Computed values

At the r²SCAN+D3(BJ) level, an ultrathin sheet of RhTeBr (space group #11) (1L) shows a conduction band minimum below the vacuum level of 5.5 eV.
According to PBEsol, the (010) surface of PbSn2Te3 (space group Immm) (12.7 Å film) has a conduction band minimum below the vacuum level of 3.7 eV.
At the WC level, Li2NiO2(0001) surface (space group #164) (film thickness 9.9 Å) shows a conduction band minimum below the vacuum level of 1.0 eV.
According to r2SCAN, SnGe4(110) surface (space group #88) (film thickness: 9.8 Å, termination: H) has a conduction band minimum below the vacuum level of 3.4 eV.
According to HSE06, tellurium incorporated on the sulfur sublattice (Te_{S}) (next to 3 Zr) in a sheet of HfZr3S8 (substitution level 1/24) has a conduction band minimum below the vacuum level of 5.1 eV.
According to PBEsol, double perovskite Ca2CoTeO6(010) surface (film thickness 11.2 Å) has a conduction band minimum below the vacuum level of 5.0 eV.
According to HSE06, BaCeN2(11-20) surface (space group #194) (film thickness 3.6 Å) has a conduction band minimum below the vacuum level of 1.0 eV.
At the HISS level, scheelite-type scandium vanadate(001) surface (film thickness 7.9 Å) shows a conduction band minimum below the vacuum level of 4.8 eV.
According to r2SCAN, MgCd2S3(100) surface (space group #36) (film thickness 12.2 Å) has a conduction band minimum below the vacuum level of 3.9 eV.
According to HISS, the (100) surface plane of EuHBr (europium hydride bromide) (space group #129) (film thickness 4.1 Å) has a conduction band minimum below the vacuum level of 2.3 eV.
At the r²SCAN+rVV10 level, the (100) surface of GeO2 (space group C2/m) (13.7 Å film) shows a conduction band minimum below the vacuum level of 5.7 eV.
According to r²SCAN+rVV10, the (010) surface plane of Sr3As2 (strontium arsenide) (space group #71) (film thickness 11.9 Å) has a conduction band minimum below the vacuum level of 2.8 eV.